First-principles data

Q: What does BEEF-vdW give for YMn2Ge2 in I4/mmm?
A: The volume is 16.9 Å³/atom.

Q: What does DFT (PBEsol) give for Si3C in Imm2 (-3% biaxial strain in the (001) plane)?
A: The volume is 14.1 Å³/atom.

Q: What does HSE06 hybrid DFT give for monoclinic Rb$_2$KPdCl$_5$F in Cm?
A: The volume is 28.0 Å³/atom.

Q: What does SCAN give for Sr2Cu in I4/mcm?
A: The volume is 35.0 Å³/atom.